Computed values

Formula  System  Functional  Remark  Activation barrier from the separately adsorbed reactants [eV]
reaction Hf(NH2)Cp2* + H* → Hf(NH2)(Cp)* + CpH* on Hf/N-terminated HfN(100)  -  optB88-vdW//rev-vdW-DF2  the same calculation in rev-vdW-DF2 missed its lab check; the saddle is only one stage's, and another may be higher; a lower path, on which other bonds change too, may exist; the barrier may be far too high, as the path may not begin at the reactant's lowest pose; DFT didn't follow the whole path  2.22
the reaction Rh(EtCp)(cod)* + O* → Rh(EtCp)* + cyclo[CH(O)CH2CH2CHCHCH2CH2CH]* on Rh(211)  cod: 1,5-cyclooctadiene  rev-vdW-DF2  this method missed its lab check; an adsorbate's ring lies on the surface, and has nearly left its metal; the barrier may be far too high, as the path may not begin at the reactant's lowest pose; only an estimate, as no saddle converged  2.07
reaction MoCp2Cl2* + O* → Mo(cyclo[CCHCHCHCH])CpCl2* + OH* on Mo(110) precovered with 9.1 O per nm²  1.75 nm² cell  RPBE//rev-vdW-DF2  the barrier may be far too high, as the path may not begin at the reactant's lowest pose  1.91
surface step CHCCCHCHO* + O* → CHCCCHCO* + OH* on the (100) face of iridium  -  r2SCAN+rVV10//rev-vdW-DF2  the same calculation in rev-vdW-DF2 missed its lab check  1.13